Calculations on polar orthorhombic ZrO2 (space group 29) with a cation-site Ce fraction of 6.25% (+2% biaxially strained (001) film, disorder represented by a single Zr30Ce2O64 SQS, concerted polarization flip via Pbcm as the oxygens pass between cations from one side of their plane to the other) with DFT (LDA) (remark: not checked against measurements) yield a switching barrier of 127.7 meV per formula unit, an energy of the reversed state relative to the start, with the dopants left in place of -0.1 meV per formula unit and a spontaneous polarization (half the charge switched along c) of 69.4 μC/cm². With DFT (PBEsol), we obtain for zinc- and silicon-codoped wurtzite GaN, with 16.7% and 16.7% of cation sites occupied, respectively ((0001) thin film, in-plane biaxial strain 0%, one Ga32Zn8Si8N48 quasirandom supercell, homogeneous ferroelectric switching along the path through the planar h-BN-like configuration) (remark: not checked against measurements) a switching barrier of 532.8 meV per formula unit, an energy of the reversed state relative to the start, with the dopants left in place of 1.6 meV per formula unit and a spontaneous polarization (half the charge switched along c) of 136.9 μC/cm². Calculations on wurtzite AlN with Mg on 18.8% of the cation sites and compensating vacancies on 6.25% of the N sites (stress-free, one quasi-random Al39Mg9N45 cell, lowest unconstrained path found for polarization reversal in 48 formula units) with DFT (r2SCAN) (remark: not checked against measurements) yield a switching barrier of 67.5 meV per formula unit. With DFT (LDA), we obtain for Ba- and Nb-codoped o-HfO2 (Pca2₁), Ba at 6.25% and Nb at 12.5% of the cation sublattice (stress-free, one SQS (Hf26Nb4Ba2O64), homogeneous switching, polar layers become spacers and spacers become polar) (remark: not checked against measurements) a switching barrier of 104.5 meV per formula unit, an energy of the reversed state relative to the start, with the dopants left in place of -0.2 meV per formula unit and a spontaneous polarization (half the charge switched along c) of 52.9 μC/cm². Calculations on Y- and V-codoped o-HfO2 (Pca2₁), Y at 6.25% and V at 6.25% of the cation sublattice (σ = 0, Hf28Y2V2O64 SQS (one configuration), homogeneous P reversal through Pbcm, O anions traversing the metal planes) with DFT (r2SCAN) (remark: not checked against measurements) yield a switching barrier of 150.8 meV per formula unit, an energy of the reversed state relative to the start, with the dopants left in place of 6.4 meV per formula unit and a spontaneous polarization (half the charge switched along c) of 80.3 μC/cm². With DFT (LDA), we obtain for polar orthorhombic (Pca21) ZrO2 with Al on 6.25% of the cation sites and compensating vacancies on 1.56% of the O sites, with the dopants filling adjacent cation planes in turn, normal to the polar phase's b axis (Pbcm-mediated uniform switching, O displaced through the metal planes, Zr30Al2O63 supercell, no external stress) (remark: not checked against measurements) a switching barrier of 143.6 meV per formula unit, an energy of the reversed state relative to the start, with the dopants left in place of 0.1 meV per formula unit and a spontaneous polarization (half the charge switched along c) of 73.9 μC/cm². Calculations on calcium- and silicon-codoped wurtzite AlN, with 16.7% and 16.7% of cation sites occupied, respectively ((0001) film under -1% biaxial strain, one quasirandom Al32Ca8Si8N48 supercell, lowest of the unconstrained polarization-reversal paths found, 48 f.u. reversed) with DFT (PBEsol) (remark: not checked against measurements) yield a switching barrier of 68.2 meV per formula unit. With DFT (PBEsol), we obtain for wurtzite AlN containing 8.33 at.% yttrium relative to total cations ((0001) film under -2% biaxial strain, one quasirandom Al44Y4N48 supercell, lowest of the unconstrained polarization-reversal paths found, 48 f.u. reversed) (remark: not checked against measurements) a switching barrier of 73.8 meV per formula unit. With HSE06 on r2SCAN+rVV10 geometries, we obtain for polar orthorhombic HfO2 (space group 29) with a cation-site Ce fraction of 12.5% ((111) epitaxial film, biaxial strain of -2%, alloy modelled by one Hf28Ce4O64 SQS, spatially uniform switching where the spacer layers turn polar and the polar layers turn into spacers) (remark: not checked against measurements) a switching barrier of 30.3 meV per formula unit. Calculations on polar o-Hf0.5Zr0.5O2 with 3.12% of the cations replaced by Zn and 1.56% of the O sites left vacant as compensation (0% biaxially strained (111) film, disorder represented by a single Zr16Hf15ZnO63 SQS, concerted polarization flip via Pbcm as the oxygens pass between cations from one side of their plane to the other) with r2SCAN+rVV10 (remark: not checked against measurements) yield a switching barrier of 144.0 meV per formula unit, an energy of the reversed state relative to the start, with the dopants left in place of 0.9 meV per formula unit, a spontaneous polarization (half the charge switched along c) of 66.6 μC/cm² and a spontaneous polarization (normal to the film) of 38.9 μC/cm². Calculations on polar o-ZrO2 with 6.25% of the cations replaced by La and 1.56% of the O sites left vacant as compensation ((111) film under +2% biaxial strain, one quasirandom Zr30La2O63 supercell, lowest of the unconstrained polarization-reversal paths found, 32 f.u. reversed) with HSE06 on r2SCAN+rVV10 geometries (remark: not checked against measurements) yield a switching barrier of 38.6 meV per formula unit. Calculations on Hf0.5Zr0.5O2 (Pca2₁) (-1% biaxially strained (101) film, disorder represented by a single Hf16Zr16O64 SQS, concerted polarization flip via Pbcm as the oxygens pass between cations from one side of their plane to the other) with HSE06 on r2SCAN+rVV10 geometries (remark: not checked against measurements) yield a switching barrier of 171.5 meV per formula unit.